otherwise clean 2×1 surface of fully strained Si<sub>0.5</sub>Ge<sub>0.5</sub>(001) on Si, in-plane strain −2.0%, reaction GeCl3* → GeCl2* + Cl* (decomposition of an adsorbed fragment; the group's Cl moves to a surface Si atom that is two bonds from its site, and its Ge atom bonds to a surface Ge atom that is two bonds from its site) at the two atoms of one dimer (Si-GeCl3 and Si-Cl), 2.36 nm² cell | r²SCAN+rVV10 (remark: a state with two lone dangling bonds may have a lower, spin-polarized form; one random arrangement of the alloy; the reference surface relaxed to a lower form; the surface rearranged as it relaxed) | Cl-Si bond length of the newly formed bond in the product 2.07 angstrom | Ge-Ge internuclear distance across the new bond in the optimized product structure 2.56 angstrom